First-principles data

gas-phase dissociative ionization e⁻ + NbCl4(OiPr) → NbCl3(OiPr) + Cl⁺ + 2 e⁻
functional: ωB97M-V//ωB97X-D3(BJ)
remark: not checked against measurements
thermochemical reaction threshold ΔE(0 K): 16.04 eV

amorphous InZnO_x (In/Zn = 1/2), In atom (neighbours O at 2.06, 2.19, 2.22, 2.24 and 2.25 Å; H at 1.84 Å; nearest metal In at 3.02 Å; 1.84 Å from the defect) at an O vacancy holding two H (charge 0; as two H on metals; the missing O was bonded to 2 In and 2 Zn; nearest metals Zn at 1.9 Å, In at 2.4 Å, Zn at 2.6 Å, In at 2.8 Å and Zn at 3.0 Å)
functional: HSE06 ΔSCF on r²SCAN geometries
remark: not checked against measurements; a learned potential made the glass
In 3d core-level shift (CLS) from the mean In binding energy in the pristine film: -0.47 eV